Formula; Method; Remark; 0 K thermochemical threshold energy [eV]
Cl-loss channel forming SiCl(OH)⁻ in DEA to gaseous SiCl₂(OH); r²SCAN-D4//ωB97X-D3(BJ); not checked against measurements; 2.44